Calculated properties

Q: What does HISS give for Pb2SnS2Se (P-3m1)?
A: The calculated minimum direct band gap is 0.550 eV.

Task: estimate the DFT (r2SCAN) result for HgSn3SbAs (P21/m).
Answer: density of states within about 0.4 eV of the Fermi energy 0.441 states/eV per atom

Q: What does hybrid DFT (HSE06) give for the (110) face of cobalt indium oxide (Co3In2O8) (C2/m) (d_slab = 4.9 Å) (remark: doubtful)?
A: The electron affinity χ is 5.58 eV.

Task: estimate the DFT (PBEsol) result for a (100)-oriented BaCdAsF surface (P4/nmm) (d_slab = 10.9 Å).
Answer: mean nearest-neighbor separation 2.624 Å, height difference between the highest and lowest nuclei in the film 9.070 Å and minimum nearest-neighbour distance 2.525 Å

Task: estimate the DFT (r2SCAN) result for a neutral H vacancy in a sheet of LaHI2 (64-atom cell).
Answer: electron affinity χ 3.49 eV

Task: estimate the rev-vdW-DF2 result for a two-dimensional (2D) nanosheet of YFBr2 (Immm) (4-layer).
Answer: electron affinity χ 4.07 eV

Task: estimate the PBEsol+DMFT result for intermetallic ScHfRhZn (F-43m).
Answer: long-time d-shell moment in the paramagnet (maximum over sites) 0.043 μB and maximum instantaneous local moment of a d shell 1.223 μB

Task: estimate the HSE12 result for a chromium dopant on an aluminum site (Cr_Al) in Zr3AlC2 MAX phase (substituted fraction x = 1/6).
Answer: density of states within about 0.4 eV of the Fermi energy 0.237 states/eV per atom, spin polarization near EF -6.10 %, net spin magnetization integrated over the cell 4.967 μB and max. atomic spin moment ms 4.465 μB

Q: What does r2SCAN+rVV10 give for Sb substituting for Co (next to 3 B) in Co23B6 (Fm-3m) (1 in 23)?
A: The density of states within about 0.4 eV of the Fermi energy is 0.843 states/eV per atom, the spin polarization near EF is -63.20 %, the net spin magnetization integrated over the cell is 33.88 μB and the max. atomic spin moment ms is 2.296 μB.

Q: What does MS0 give for vanadium gallium carbide (V2GaC) (R-3m)?
A: The calculated VBM–CBM gap is 0.00 eV.

Task: estimate the HISS result for Sb substituting for Se (site 6 of 6) in TiMo2Se6 (P3m1) (1 in 24).
Answer: density of states within about 0.4 eV of the Fermi energy 0.173 states/eV per atom

Task: estimate the DFT (PBEsol) result for the (110) surface of Nb4Ru5Co (C2/m) (11.9 Å film).
Answer: density of states within about 0.2 eV of the Fermi energy 0.810 states/eV per atom

Q: What does PBEsol+DMFT give for intermetallic TaMn4Zn (F-43m)?
A: The long-time d-shell moment in the paramagnet (maximum over sites) is 0.632 μB and the maximum instantaneous local moment of a d shell is 2.073 μB.

Q: What does DFT (LDA) give for a (100) film of Rb2NiSb2 (about 7 Å thick (on the ordered crystal's own axes))?
A: The ionisation energy is 2.60 eV.

Task: estimate the PBEsol+D3 result for sodium aluminum selenide (NaAlSe2) (I-42d).
Answer: mh* (harmonic average over directions) 0.585 m₀

Task: estimate the hybrid DFT (HSE06) result for a (11-20)-oriented MnPbTeO6 surface (P312) (d_slab = 7.7 Å) (remark: not the ground state).
Answer: net spin moment 0.33 μ_B/atom